Simulation summary

1. a-GaZnO (Ga:Zn = 1:2), O atom (bonded to 1 Ga and 2 Zn; 3.27 Å from the defect) at an O vacancy holding one H (charge +1; as H on metal; the missing O was bonded to 2 Ga and 2 Zn; nearest metals Ga at 1.7 Å, Zn at 2.5 Å, Zn at 2.7 Å, Zn at 3.4 Å and Ga at 3.6 Å): LAK on r2SCAN geometries (remark: such values missed their lab check; a learned potential made the glass; includes a lasting rearrangement of the glass) C_Q(¹⁷O) 4.60 MHz
2. a-GaZnO (Ga:Zn = 2:1), O atom (bonded to 3 Ga at 1.88 to 1.94 Å), quenched sample no. 2, free of defects: HSE06 on r2SCAN geometries (remark: such values missed their lab check; a learned potential made the glass) C_Q(¹⁷O) 6.25 MHz
3. amorphous mixed oxide of indium, gallium and zinc in the atomic proportions 1:1:4, O atom (bonded to 1 In and 3 Zn; 3.65 Å from the defect) at an O vacancy holding one H (charge -1; as H on metal; the missing O was bonded to 4 Zn; nearest metals Zn at 1.1 Å, Zn at 1.6 Å, Zn at 2.2 Å, Zn at 3.2 Å and Zn at 3.3 Å): LAK on r2SCAN geometries (remark: such values missed their lab check; a learned potential made the glass; metals trap two of the electrons, and in HSE06 such forms are almost never as stable as charge +1; includes a lasting rearrangement of the glass) C_Q(¹⁷O) 1.61 MHz
4. amorphous mixed oxide of indium, gallium and zinc in the atomic proportions 3:2:1, O atom (bonded to 3 In and 1 Ga at 1.95 to 2.39 Å), quenched sample no. 2, free of defects: r2SCAN with semicore states (remark: such values missed their lab check; a learned potential made the glass; the sign means little, as η is near 1) C_Q(¹⁷O) 1.92 MHz
5. a-InGaO (In:Ga = 2:1), O atom (bonded to 3 In and 1 Ga; 2.61 Å from the defect) at interstitial H (charge -1; as H on metal; nearest metals In at 1.9 Å, In at 1.9 Å, Ga at 2.5 Å, Ga at 2.6 Å and In at 3.2 Å): LAK on r2SCAN geometries (remark: such values missed their lab check; a learned potential made the glass; usually not the lowest form at this charge; includes a lasting rearrangement of the glass) C_Q(¹⁷O) -2.51 MHz
6. amorphous form of In2O3, O atom (bonded to 4 In; 2.72 Å from the defect) at an O vacancy (charge 0; the missing O was bonded to 4 In; nearest metals In at 1.6 Å, In at 1.8 Å, In at 2.4 Å, In at 2.5 Å and In at 3.7 Å): r²SCAN (remark: such values missed their lab check; a learned potential made the glass) C_Q(¹⁷O) -4.15 MHz, asymmetry parameter η of the electric field gradient tensor 0.53
7. amorphous In-Ga oxide (In:Ga = 1:2), O atom (bonded to 1 In and 2 Ga at 1.87 to 2.14 Å), defect-free, quenched sample 2: HSE06 on r2SCAN geometries (remark: such values missed their lab check; a learned potential made the glass) C_Q(¹⁷O) 5.58 MHz
8. amorphous mixed oxide of indium, gallium and zinc in the atomic proportions 5:1:6, O atom (bonded to 1 In and 3 Zn at 1.92 to 2.14 Å), quenched sample no. 2, free of defects: r2SCAN with semicore states (remark: such values missed their lab check; a learned potential made the glass) C_Q(¹⁷O) -3.22 MHz